Calculated properties

## Ag3SbS4 (Pmn2_1)
GW (G0W0@r²SCAN) results
computed min. direct gap: 1.33 eV
computed energy gap including spin-orbit interaction: 1.31 eV
computed minimum vertical band gap in the presence of SOC: 1.31 eV

## K4NaMg3F12 (Im-3m)
r2SCAN results
spin stiffness D: 434 meV Å²
exchange stiffness constant A_ex: 0.65 pJ/m

## Cr2IrC (P63/mmc)
r2SCAN results
magnitude of C_Q(Ir): 183 MHz
frequency of the uppermost Ir NQR line: 91.5 MHz

## ordered PbZr0.5Ti0.5O3 (P4mm), Nb_Zr
r²SCAN with HSE06 band edges results
remark: further charges may be stable
trap level E_t − E_v (+1/0): 2.96 eV
trap depth E_c − E_t (+1/0): 0.52 eV

## melilite-type K2CoV2O7, at T = 300 K
r²SCAN+U results
ω at 90% κ_ph accumulation (100 nm grains): 317 1/cm

## chalcopyrite MgSiN2 (I-42d)
r2SCAN results
remark: signs depend on the cell's orientation
second-order nonlinear coefficient d14: 0.62 pm/V

## Ge36Sb32Te32 glass
r²SCAN with HSE06's shift results
remark: a learned potential made the glass; this method failed a lab check: Tauc gap, between like materials
computed E_Tauc: 0.272 eV

## cinnabar mercury(II) telluride, electrons as charge carriers
HSE06+SOC results
thermoelectric power (TEP) at 300 K with doping of 1e+21 per cubic centimetre: -38 μV K⁻¹